We ran DFT-HSE06 on the V_{O}–Sc_{Zr} center in monoclinic zirconia (charge +2, spin 1/2, on the O site with 3 Zr at a mean 2.09 Å, about C1 symmetry, nucleus: Sc with 6 O at 2.04 to 2.17 Å, part of the defect, 2.17 Å from the atom with the most spin) (remark: transition-metal guests' couplings missed their lab check) and found that its principal ⁴⁵Sc hyperfine value (smallest in size) is -9.46 MHz, its principal ⁴⁵Sc hyperfine value (middle in size) is -14.0 MHz, its principal ⁴⁵Sc hyperfine value (largest in size) is -15.1 MHz and its core-polarization part of the isotropic ⁴⁵Sc hyperfine coupling is 1.36 MHz.